{"formula": "H2O(ad) + O(ad) → 2 OH(ad) on (100)-oriented Rh", "xc": "harmonic transition-state theory on RPBE//rev-vdW-DF2", "remark": "the saddle is mainly another motion than the bond's breaking", "lg(kf/s⁻¹) at 200 °C, site-normalised, unit coverages": 10.9, "lg(kf/s⁻¹) at 300 °C, site-normalised, unit coverages": 10.8, "lg(kf/s⁻¹) at 400 °C, site-normalised, unit coverages": 10.7}
{"formula": "the reaction Mo(CH2CHCH2)Cp(CO)2* → Mo(CH2CHCH2)(CO)2* + (Cp)* on Mo(321) precovered with 6.6 CO per nm²", "case": "1.67 nm² cell", "xc": "harmonic transition-state theory on optB88-vdW//rev-vdW-DF2", "remark": "the same calculation in rev-vdW-DF2 missed its lab check on clean surfaces' barriers; an adsorbate's ring lies on the surface, and has nearly left its metal; the barrier may be far too high, as the path may not begin at the reactant's lowest pose; the path may rise further; only an estimate, as no saddle converged; may be too fast, as any rise to the separated fragments isn't counted", "log10 of the rate constant of the forward reaction in s⁻¹ at 200 °C": -18.2, "log10 of the rate constant of the forward reaction in s⁻¹ at 300 °C": -12.5, "log10 of the rate constant of the forward reaction in s⁻¹ at 400 °C": -8.5}
{"formula": "ALD surface step RuCl2(CO)3* + Zn* → RuCl(CO)3* + ZnCl* on Ru(0001) with 15.7 nm⁻² of preadsorbed Zn", "case": "1.59 nm² cell", "xc": "harmonic transition-state theory on rev-vdW-DF2", "remark": "this method missed its lab check on clean surfaces' barriers; it may split as it lands; may be too fast, as any rise to the separated fragments isn't counted", "lg(kf/s⁻¹) at 200 °C, site-normalised, unit coverages": 13.0, "lg(kf/s⁻¹) at 300 °C, site-normalised, unit coverages": 13.1, "lg(kf/s⁻¹) at 400 °C, site-normalised, unit coverages": 13.1}
{"formula": "reaction Ir(EtCp)(cod)* → Ir(EtCp)* + cod* on Ir(111) precovered with 5.6 CO per nm²", "case": "1.61 nm² cell, cod: 1,5-cyclooctadiene", "xc": "harmonic transition-state theory on optB88-vdW//rev-vdW-DF2", "remark": "the same calculation in rev-vdW-DF2 missed its lab check on clean surfaces' barriers; the barrier may be too high, as the path starts above the reactants' lowest state; DFT didn't follow the whole path; may be too fast, as any rise to the separated fragments isn't counted", "log10 of the rate constant of the forward reaction in s⁻¹ at 200 °C": -10.3, "log10 of the rate constant of the forward reaction in s⁻¹ at 300 °C": -6.3, "log10 of the rate constant of the forward reaction in s⁻¹ at 400 °C": -3.4, "base-10 logarithm of the reaction probability per incident gas molecule at 300 °C, if not blocked by the layer": -10.5}